Calculated properties

La3Cu4Zn4 in Immm
functional: DFT (r2SCAN)
R at λ = 450 nm: 57 %
R at λ = 550 nm: 61 %
R at λ = 633 nm: 64 %
R at λ = 650 nm: 65 %

tetragonal YCoRuGa2 in I-4m2
functional: DFT (r2SCAN)
R at λ = 450 nm: 44 %
R at λ = 550 nm: 53 %
R at λ = 633 nm: 54 %
R at λ = 650 nm: 54 %

tetragonal SrCuAl2Si in I4mm
functional: DFT (r2SCAN)
R at λ = 450 nm: 57 %
R at λ = 550 nm: 52 %
R at λ = 633 nm: 44 %
R at λ = 650 nm: 43 %

orthorhombic AuRhSnS3 in Cmcm
functional: DFT (r2SCAN)
R at λ = 450 nm: 37 %
R at λ = 550 nm: 39 %
R at λ = 633 nm: 43 %
R at λ = 650 nm: 43 %